First-principles data

Task: estimate the r2SCAN result for a Li atom occupying a Zn lattice site adjacent to a Li atom occupying a Zn lattice site (Li_Zn–Li_Zn) in zinc-blende ZnSe (charge 0, Cs symmetry, atom: the defect's Li with the longer distance to its nearest Se, with 3 Se as neighbours).
Answer: on-site force constant along the stiffest axis (all other atoms fixed) 4.43 eV/Å², on-site force constant along the intermediate principal axis (all other atoms fixed) 3.98 eV/Å² and self-force constant along the softest principal axis with the rest of the lattice frozen 0.95 eV/Å²

Task: estimate the r2SCAN result for a F atom occupying an O lattice site adjacent to a vacant N site (F_O–Va_N) in disilicon dinitride oxide (space group Cmc2₁) (charge -1, C1 symmetry, atom: the defect's F, with 1 Si as neighbours).
Answer: on-site force constant along the stiffest axis (all other atoms fixed) 21.8 eV/Å², on-site force constant along the intermediate principal axis (all other atoms fixed) 6.08 eV/Å² and self-force constant along the softest principal axis with the rest of the lattice frozen 2.62 eV/Å²

Task: estimate the r2SCAN result for a Hf atom occupying an Y lattice site adjacent to a Si atom occupying an Y lattice site (Hf_Y–Si_Y) in cubic yttrium sesquioxide (charge 0, C1 symmetry, atom: the defect's Si, with 3 O and 3 Y as neighbours).
Answer: on-site force constant along the stiffest axis (all other atoms fixed) 30.7 eV/Å², on-site force constant along the intermediate principal axis (all other atoms fixed) 27.9 eV/Å² and self-force constant along the softest principal axis with the rest of the lattice frozen 21.6 eV/Å²

Task: estimate the r2SCAN result for a N atom occupying an O lattice site (N_O) in C-type scandium sesquioxide (charge -1, C1 symmetry, atom: the defect's N, with 4 Sc as neighbours).
Answer: on-site force constant along the stiffest axis (all other atoms fixed) 22.4 eV/Å², on-site force constant along the intermediate principal axis (all other atoms fixed) 14.1 eV/Å² and self-force constant along the softest principal axis with the rest of the lattice frozen 13.3 eV/Å²

Task: estimate the r2SCAN result for B on Al's site next to Li on Al's site in wurtzite AlN (space group P63mc) (charge -2, C1 symmetry, atom: the defect's B, with 4 N as neighbours).
Answer: on-site force constant along the stiffest axis (all other atoms fixed) 21.8 eV/Å², on-site force constant along the intermediate principal axis (all other atoms fixed) 13.3 eV/Å² and self-force constant along the softest principal axis with the rest of the lattice frozen 11.1 eV/Å²

Task: estimate the r2SCAN result for Mg on Hf's site next to N on O's site in HfZrO4 (space group Pc) (polar orthorhombic phase, Hf and Zr in alternate (001) planes, charge -1, at a 3-fold site of O, C1 symmetry, atom: the defect's N, with 1 O, 1 Hf, 2 Zr and 1 Mg as neighbours).
Answer: on-site force constant along the stiffest axis (all other atoms fixed) 23.8 eV/Å², on-site force constant along the intermediate principal axis (all other atoms fixed) 17.7 eV/Å² and self-force constant along the softest principal axis with the rest of the lattice frozen 6.60 eV/Å²

Task: estimate the r2SCAN result for an O atom occupying a P lattice site adjacent to an O atom occupying a P lattice site (O_P–O_P) in zinc-blende indium monophosphide (charge 0, C2v symmetry, atom: the other of the defect's two O, with 3 In as neighbours).
Answer: on-site force constant along the stiffest axis (all other atoms fixed) 8.70 eV/Å², on-site force constant along the intermediate principal axis (all other atoms fixed) 7.32 eV/Å² and self-force constant along the softest principal axis with the rest of the lattice frozen 2.00 eV/Å²

Q: What does r2SCAN give for a Si atom occupying an In lattice site adjacent to a native O interstitial (Si_In–Oᵢ) in bixbyite diindium trioxide (space group Ia3̄) (charge +2, C1 symmetry, atom: the defect's O, with 1 O and 1 Si as neighbours)?
A: The on-site force constant along the stiffest axis (all other atoms fixed) is 31.7 eV/Å², the on-site force constant along the intermediate principal axis (all other atoms fixed) is 15.4 eV/Å² and the self-force constant along the softest principal axis with the rest of the lattice frozen is 4.76 eV/Å².

Task: estimate the r2SCAN result for a vacant Al site adjacent to the H interstitial (Va_Al–Hᵢ) in θ-aluminum(III) oxide (space group C2/m) (charge 0, C1 symmetry, atom: the defect's H, with 1 O as neighbours).
Answer: on-site force constant along the stiffest axis (all other atoms fixed) 48.1 eV/Å², on-site force constant along the intermediate principal axis (all other atoms fixed) 3.04 eV/Å², self-force constant along the softest principal axis with the rest of the lattice frozen 0.96 eV/Å² and ΔZPE (H − D, harmonic approximation) 88 meV

Q: What does r2SCAN give for a Si atom occupying a La lattice site adjacent to a native O interstitial (Si_La–Oᵢ) in hexagonal lanthanum sesquioxide (space group P3̄m1) (charge -1, at a 4-fold site of O, C1 but nearly Cs symmetry, atom: the defect's O, with 1 Si, 3 La and 7 O as neighbours) (remark: the structure may be metastable in r2SCAN)?
A: The on-site force constant along the stiffest axis (all other atoms fixed) is 34.5 eV/Å², the on-site force constant along the intermediate principal axis (all other atoms fixed) is 9.00 eV/Å² and the self-force constant along the softest principal axis with the rest of the lattice frozen is 7.38 eV/Å².

Q: What does r2SCAN give for the Li interstitial (Liᵢ) in wurtzite gallium mononitride (space group P6₃mc) (charge +1, C3v symmetry, atom: the defect's Li, with 3 N and 6 Ga as neighbours)?
A: The on-site force constant along the stiffest axis (all other atoms fixed) is 8.93 eV/Å², the on-site force constant along the intermediate principal axis (all other atoms fixed) is 8.75 eV/Å² and the self-force constant along the softest principal axis with the rest of the lattice frozen is 5.72 eV/Å².

Task: estimate the r2SCAN result for a C atom occupying a B lattice site adjacent to a Mg atom occupying a B lattice site (C_B–Mg_B) in h-boron nitride (space group P6₃/mmc) (at the measured lattice, charge 0, C1 symmetry, atom: the defect's C, with 3 N as neighbours).
Answer: on-site force constant along the stiffest axis (all other atoms fixed) 73.4 eV/Å², on-site force constant along the intermediate principal axis (all other atoms fixed) 54.8 eV/Å² and self-force constant along the softest principal axis with the rest of the lattice frozen 21.3 eV/Å²

Task: estimate the r2SCAN result for a B atom occupying a C lattice site adjacent to a B atom occupying a Si lattice site (B_C–B_Si) in 4H-carborundum (4H polytype, charge 0, Cs symmetry, atom: the defect's B nearest to C, with 3 C as neighbours).
Answer: on-site force constant along the stiffest axis (all other atoms fixed) 22.3 eV/Å², on-site force constant along the intermediate principal axis (all other atoms fixed) 21.4 eV/Å² and self-force constant along the softest principal axis with the rest of the lattice frozen 13.7 eV/Å²

Task: estimate the r2SCAN result for a Si atom occupying a Hf lattice site adjacent to a Zr atom occupying a Hf lattice site (Si_Hf–Zr_Hf) in ferroelectric orthorhombic hafnium(IV) oxide (charge -1, C1 symmetry, atom: the defect's Si, with 3 O as neighbours).
Answer: on-site force constant along the stiffest axis (all other atoms fixed) 30.3 eV/Å², on-site force constant along the intermediate principal axis (all other atoms fixed) 25.1 eV/Å² and self-force constant along the softest principal axis with the rest of the lattice frozen 18.2 eV/Å²

Task: estimate the r2SCAN result for N on Ge's site next to interstitial O in diamond-cubic Ge (space group Fd-3m) (at the measured lattice, charge 0, C1 symmetry, atom: the defect's N, with 3 Ge as neighbours) (remark: the cell may be too small).
Answer: on-site force constant along the stiffest axis (all other atoms fixed) 19.5 eV/Å², on-site force constant along the intermediate principal axis (all other atoms fixed) 13.6 eV/Å² and self-force constant along the softest principal axis with the rest of the lattice frozen 2.64 eV/Å²